Computed values

Q: What does r2SCAN+rVV10 give for CsTbCdSe3 (Cmcm)?
A: The energy separation between the two highest valence bands is 0.01 eV.

Task: estimate the DFT-r2SCAN result for HP-KB3O5.
Answer: energy separation between the two highest valence bands 0.06 eV